Simulation summary

In the lab, SiB6 (phase not stated) shows a formation enthalpy of -117 kJ/mol. Within r2SCAN+D4, SiB6 in Pm-3m is found to have a formation energy from the elements of 0.5 eV per atom.
When RbI (Fm-3m) is measured, the band gap is 6.1 eV (rocksalt). Within r2SCANh, rock salt RbI is found to have a calculated band gap of 5.0 eV.